Simulation summary

Calculations on interstitial Ni in wurtzite GaN (neutral, 1e20 defects/cm³, averaged over directions) with PBEsol (partly with r2SCAN force constants) + T-matrix and Boltzmann transport (remark: the same calculation in r2SCAN missed its lab check; rough, as an atom is too loosely held to be harmonic) yield a lattice thermal conductivity suppression (1 − κ_L/κ_L,0) at room temperature of 68 % and a thermal resistivity increment ΔW (300 K) of 9.3 m K/kW. Calculations on the etch step (*Ge)GeF3 + HCl(g) → *GeH + GeClF3(g) (HCl breaking the last Ge-Ge back bond; once the site has reacted with 2 F2) on Ge(100)(2×1) with two F atoms per dimer (one on each Ge) (1.28 nm² cell) with RPBE//r2SCAN+rVV10 (remark: r2SCAN+rVV10 missed its lab check on barriers; other bonds change too) yield an energy barrier from the adsorbed reactants to the transition state of 1.53 eV and a relative TS energy (separated reactants = 0) of 1.76 eV. Calculations on an O atom (neighbours Ga at 1.89 Å (which has 5 O), Ga at 1.98 Å (5 O), In at 2.12 Å (5 O)) in amorphous indium gallium oxide with an atomic In:Ga ratio of 2:1 (defect-free, quenched sample 6, 1 eV broadening, energy scale calibrated to ZnO's measured peak) with LAK with a full core hole on r2SCAN geometries (remark: not checked against measurements; a learned potential made the glass) yield a σ_peak (O K-edge absorption, 1st of 3 peaks) of 1.30 Mb, an O K-edge XAS intensity at the top of peak 2 of 3 (as a cross section) of 0.91 Mb and an O K-edge NEXAFS cross section at the 3rd of 3 maxima of 0.36 Mb. With harmonic transition-state theory on RPBE//rev-vdW-DF2, we obtain for the reaction Co(acac)2* → Co(acac)* + acac* on Si-terminated CoSi2(111) precovered with 4.7 I per nm² (1.49 nm² cell, acac: acetylacetonate) (remark: getting through the layer probably has a higher barrier; may be too fast, as any rise to the separated fragments isn't counted) a log₁₀ of the reaction probability per gas-surface collision at 300 °C, without blocking by the layer of -23.2. With r2SCAN+rVV10, we obtain for a free-standing (-201) film of 4 cation layers cut from β (C2/m) Ga2O3 (indexed on a 12.2 × 3.0 × 5.8 Å cell, bare) (remark: not checked against measurements) a tensile (+) or compressive (−) surface stress along the cell's 3.04 Å axis of -2.81 N/m, a surface stress ⊥ 3.04 Å cell edge (+ tensile, − compressive) of -2.34 N/m and an abs. shear surface stress (along the 3.04 Å cell axis) of 0.01 N/m. With optB88-vdW//rev-vdW-DF2, we obtain for SiH2Cl adsorbed on Si-terminated NbSi2(10-12) precovered with 3.9 N(CH3)2 per nm² (1.53 nm² cell) (remark: the same calculation in rev-vdW-DF2 missed its lab check on clean surfaces) an E_form (ref. SiH4(g), HCl(g), H2(g)) of -1.35 eV and a change in E_ads with respect to the pristine surface (positive = less strongly bound) of 0.25 eV. Calculations on a Cl atom (bonded to Nb; accepting an H bond from O; one of 5 alike) of intact adsorbed NbCl5 on hydroxylated α-Al2O3(0001), with 15.3 bridging OH per nm² (coverage 0.73 per nm²) with HSE06 ΔSCF on r2SCAN+rVV10 geometries (remark: not checked against measurements; a bond of the surface opens) yield a Cl 2p3/2 core-electron binding-energy shift relative to molecular NbCl5 in the gas phase, Cl bound to Nb, mean over 5 atoms of -2.74 eV. Calculations on one Sc atom filling a single Ru vacancy 4.2 Å beneath the Al/Ru-terminated (110) facet of RuAl with rev-vdW-DF2 (remark: this method missed its lab check on pure metals) yield an energy to replace one ruthenium atom with scandium using the elemental solids as reservoirs of 0.27 eV. With GGA-PBEsol, we obtain for wurtzite GaN with 8.33% Mg and 8.33% Si on the cation sublattice ((0001) film at -2% biaxial strain, one quasi-random Ga40Mg4Si4N48 cell, lowest unconstrained path found for polarization reversal in 48 formula units) (remark: not checked against measurements) a ferroelectric switching energy barrier of 108.1 meV per formula unit. With RPBE//rev-vdW-DF2, we obtain for CH3CH(ads) → CH3(ads) + CH(ads) on Mo/Si-terminated t-MoSi2(110) an activation energy from the adsorbed reactant of 0.95 eV. Calculations on TaC (space group Fm-3m) (in shear on (111) along [11-2], other stresses relaxed) with r²SCAN (remark: past the first instability in r2SCAN) yield a relative volume change at 14% shear strain of 1.6 %, a relative volume change at 17.5% shear strain of 2.4 %, a relative volume change at 21% shear strain of 3.4 %, a relative volume change at 24.5% shear strain of 4.4 %, a relative volume change at 28% shear strain of 5.5 % and a relative volume change at 31.5% shear strain of 6.7 %. Calculations on the reaction Si2H6* → SiH3SiH2* + H* on Ni/Si-terminated NiSi(111) precovered with 1.7 CH2CHCH2 per nm² (1.16 nm² cell) with rev-vdW-DF2 yield a stretched Si-H bond length in the TS geometry (bond breaking) of 1.62 Å, a ν_imag of the transition state (magnitude, slab frozen) of 80 1/cm, a Bader charge on the adsorbate in the transition state (net) of -0.16 e and a zero-point energy correction to the forward activation energy of -0.06 eV. With LAK on r2SCAN geometries, we obtain for an O atom (bonded to 1 In and 3 Ga; to 3 Ga without the defect; 2.55 Å from the defect) at an O vacancy (charge 0; the missing O was bonded to 1 In and 2 Ga; nearest metals Ga at 1.6 Å, In at 1.7 Å, Ga at 1.9 Å, Ga at 3.0 Å and Ga at 3.4 Å) in amorphous In-Ga oxide (In:Ga = 1:2) (remark: such values missed their lab check; a learned potential made the glass) a ¹⁷O quadrupolar coupling constant C_Q of 4.60 MHz. Calculations on Ni replacing Al in ordered In0.25Al0.75P (space group P-43m) (an ordered alloy) with r2SCAN with HSE06 band edges (remark: less sure for a partly filled d or f shell; the host's gap may be too narrow; this method missed its lab check) yield a trap level E_t − E_v (-/0) of 1.00 eV, a trap depth E_c − E_t (-/0) of 1.41 eV, a trap level E_t − E_v (2-/-) of 2.07 eV and a trap depth E_c − E_t (2-/-) of 0.33 eV. With HSE, we obtain for Y replacing Al adjacent to interstitial H in wurtzite AlN (space group P63mc) (charge 0, spin 1/2, about Cs symmetry, nucleus: Y with 1 H at 2.15 Å and 5 N at 2.16 to 2.90 Å, part of the defect, 2.15 Å from the atom with the most spin) (remark: this charge is never the stable one; the isotropic part lacks core polarization) an A_iso(⁸⁹Y) of 5.35 MHz and an axial component b of the ⁸⁹Y hyperfine tensor (where A∥ = a + 2b) of -6.29 MHz. Calculations on NH2 on a Si(100)-(2×1) slab whose dimer atoms each carry one Br (coverage 0.85 per nm², intact) with r2SCAN+rVV10 (remark: at best metastable, as a reacted form is lower in r2SCAN+rVV10; a bond of the surface opens) yield a substrate deformation energy E_def,sub of 2.52 eV, a deformation energy of the adsorbate of 0.01 eV, an interaction energy of the deformed adsorbate and surface of -4.02 eV, a non-local van der Waals contribution to the adsorption energy of -0.19 eV, an adsorption-induced change in zero-point energy of 0.20 eV and a highest-frequency harmonic mode of the adsorbate of 3524 1/cm. Calculations on BAs (F-43m) with 3.12% of the B atoms replaced by Zn (1.1×10²¹ cm⁻³) (periodic dopants in the neutral charge state, lattice vectors of the r2SCAN-relaxed undoped host) with r²SCAN (remark: not checked against measurements) yield a ⟨Δa/a⟩ expected on full cell relaxation of 0.540 %, a dopant lattice expansion coefficient β = (Δa/a)/N of 4.73 Å3 and a calculated strain-only band gap change ΔE_g on doping of 0.017 eV. With HISS, we obtain for H interstitial defect in the vicinity of the orthorhombic HfO2(100)/a-Al2O3 interface (3.6 Å into the amorphous Al2O3 from interface 1, bonded to 1 O at charge +1, bonded to 2 Al at charge -1) (remark: one site in one model; includes a wider rearrangement of the stack; the same calculation in HSE06 missed its lab check) a defect effective U parameter centered on charge state 0 of -3.29 eV. With HSE06 (relaxed in HSE06) + transition-state theory with r2SCAN prefactors, we obtain for interstitial Cl in amorphous In-Ga-Zn-O with an In:Ga:Zn atomic ratio of 1:1:2 (mean over sites) (remark: a learned potential made the glass; not checked against measurements; a lower hop is often missed; one hop doesn't show how mobile it is) a log10 of the lowest-barrier Cl jump rate, s⁻¹, charge state -1, T = 100 °C of -7.6, a log10 of the lowest-barrier Cl jump rate, s⁻¹, charge state -1, T = 250 °C of -1.8 and a log10 of the lowest-barrier Cl jump rate, s⁻¹, charge state -1, T = 400 °C of 1.5. Calculations on HCl-induced splitting of InF2(H2O)-NHIn(OH)2(H2O) (InN model cluster) at its In–N bond under aqueous conditions (3 further explicit waters, etchant at 1 mol/L, its parts already together, a path on which the metal first binds the new group) with ωB97M-V/SMD//B3LYP-D4 (remark: this method missed its lab check; the metal has fewer neighbors than in many solids, so may react far more easily than its film; the metal may hold too few waters; ωB97M-V's barriers on metals are below measured ones; forms with a further bridge, which can be much lower, were left out) yield a gas-phase electronic energy component of the Gibbs free energy of activation at 25 °C of 73.7 kJ/mol, a solvation contribution to the Gibbs free energy of activation (implicit solvent, 25 °C) of -1.6 kJ/mol, a ZPE correction to the activation free energy at 25 °C of -1.6 kJ/mol, a finite-temperature enthalpy correction to the Gibbs free energy barrier (without ZPVE) at 25 °C of -4.1 kJ/mol and a ΔG‡ − ΔH‡ at 25 °C (entropic term, −TΔS‡) of 9.3 kJ/mol. Calculations on Pd at the (10-11)[1-210] symmetric tilt grain boundary in hcp Ru (one solute atom per 0.66 nm²) with RPBE (remark: the same calculation in r2SCAN missed its lab check) yield a segregation energy at the most stable site, relative to a substitutional site in bulk Ru (negative = favorable segregation) of -0.14 eV. With LAK on r2SCAN geometries, we obtain for an O atom (bonded to 1 In and 2 Zn; 2.15 Å from the defect) at interstitial H (charge +1; as a hydroxyl; nearest metals Zn at 2.5 Å, In at 2.7 Å, Zn at 3.0 Å, Zn at 3.1 Å and Ga at 3.4 Å) in amorphous InGaZnO4 of low density (5.24 g/cm³) (remark: such values missed their lab check; a learned potential made the glass; includes a lasting rearrangement of the glass; the sign means little, as η is near 1) a ¹⁷O quadrupolar coupling constant C_Q of -2.19 MHz. With r2SCAN-D4//ωB97X-D3(BJ), we obtain for the reactant-complex minimum on the gas-phase potential energy surface for the silylation RhCl3 + Si2Cl6 → Rh(SiCl3)Cl2 + SiCl4 (singlet) (remark: not checked against measurements; a ground state's spin is unsure) an enthalpy at 298 K with respect to the infinitely separated reactants of -66.9 kJ/mol. Calculations on Si replacing In in CuAu-type In0.5Ga0.5As (In and Ga in alternate (001) planes (the real alloy is mostly random), charge +1, D2d symmetry, local vibrational mode: the 2nd highest of 2, 2-fold degenerate) with r²SCAN yield a Δω_harm (²⁸Si→³⁰Si at defect Si) of -9.7 1/cm. Calculations on the reaction O-ZrCl3* + H2O → O-ZrCl2(OH)* + HCl (co-reactant's ligand exchange; following O-H* + ZrCl4 → O-ZrCl3* + HCl; the grafted Zr is bonded to two O and one OH of the surface) on monoclinic HfO2(-111) bearing 2.3 terminal OH and 2.3 bridging OH per nm² (hydroxylated) (1.31 nm² cell) with transition-state theory on r2SCAN+rVV10 (remark: this method missed its lab check on barriers; a higher saddle may lie on the way; the barrier may be largely the molecule's release from another site; the products lie above the transition state) yield a log10 reaction rate (s⁻¹ per free site, from the gas, 1 Torr, 400 °C) of 1.6, a log10 of the rate constant (s⁻¹) for reaction from the adsorbed state at 100 °C of -7.6, a log10 of the rate constant (s⁻¹) for reaction from the adsorbed state at 200 °C of -3.1, a log10 of the rate constant (s⁻¹) for reaction from the adsorbed state at 300 °C of -0.1 and a log10 of the rate constant (s⁻¹) for reaction from the adsorbed state at 400 °C of 2.0. With B3LYP-D4/C-PCM, we obtain for the first transition state in the aqueous cleavage of the Si-Si bond of SiH(OH)-SiH2 in the ring SiH(OH)(SiH2)4 (a cluster model of amorphous silicon) by OH⁻ (3 further explicit waters, etchant at 1 mol/L, associative path; at this point: Si-O forms and H transfer) a Si(central)–Si(leaving) bond length of 2.355 Å, a magnitude of the unstable-mode frequency of 730 1/cm, a length of the partially formed Si-O bond of 2.740 Å and a forming bond–leaving group bond angle of 73 deg. Calculations on polar orthorhombic (Pca21) HfO2 with Gd on 6.25% of the cation sites and compensating vacancies on 1.56% of the O sites ((001) film at +2% biaxial strain, one quasi-random Hf30Gd2O63 cell, uniform polarization reversal with the polar and spacer layers swapping roles) with r2SCAN+rVV10 yield a mean anion displacement between the two polarization states, relative to the cations of 0.488 Å and an average dynamical charge per anion along the switching path of -1.86 e. With RPBE, we obtain for Cu adatom at a close-packed Pd(100) step (remark: the same calculation in r2SCAN+rVV10 missed its lab check on metal adatoms; the slab's magnetism may be an artefact) an E_ads(step foot) relative to the gas-phase atom (negative = exothermic) of -3.040 eV. Calculations on Ce_Sn-doped Zn2SnO4 (P4122) at 12.5% site fraction, 1.5×10²¹ Ce/cm³ (periodic array of neutral dopants, at the undoped r2SCAN lattice, no spin-orbit coupling) with LAK on r2SCAN geometries (remark: not checked against measurements) yield a mean energy of the Ce f level in the conduction band (above the valence band edge) of 2.88 eV, a bottom of the Ce f level in the conduction band (above the valence band edge) of 2.66 eV, a top of the Ce f level in the conduction band (above the valence band edge) of 3.37 eV, a filling of the Ce f level in the conduction band of 0.0 % and a share on Ce of the Ce f level in the conduction band of 93 %. Calculations on GeO2(110) (rutile, fluorinated, initial terminal F: 5.6 nm⁻², initial bridging F: 5.6 nm⁻², HF adsorbed: 0.9 nm⁻²) (1.07 nm² cell) with r2SCAN+rVV10 (remark: sensitive to the slab's thickness) yield a valence band edge of the top half of the slab, referenced to the vacuum level of -9.94 eV and a LUMO level of the upper half of the slab relative to vacuum of -7.15 eV. Calculations on substitutional Mn at an Al site of the coincidence interface joining Al-terminated θ-phase CuAl2(001) to N-terminated WC-structured TaN(0001) (one solute atom per 1.08 nm², matched at 3:15 surface cells, rotated by 15°, TaN strained by 0.1% and -3.7%) with r²SCAN (remark: this method missed its lab check; an idealized interface, with no sites tried inside the TaN; may depend strongly on the coverage; the conductor would break within itself first; the fracture surfaces are metastable) yield a change in Griffith work of interfacial separation per solute atom (Rice-Wang, negative if embrittling), solute on the CuAl2 fracture surface of -0.15 eV and a solute effect on work of separation, ΔW_sep per unit area, solute on the CuAl2 cleavage surface of -0.02 J m⁻². With r²SCAN, we obtain for an O atom (bonded to 3 In; 2.55 Å from the defect) at an O vacancy holding two H (charge +2; as one H on metal and a hydroxyl; the missing O was bonded to 3 In and 1 Ga; nearest metals In at 2.1 Å, Ga at 2.2 Å, In at 2.2 Å, In at 2.5 Å and In at 3.4 Å) in amorphous indium gallium oxide with an atomic In:Ga ratio of 3:1 (remark: such values missed their lab check; a learned potential made the glass) a ¹⁷O quadrupolar coupling constant C_Q of 5.89 MHz and a η_Q of 0.45.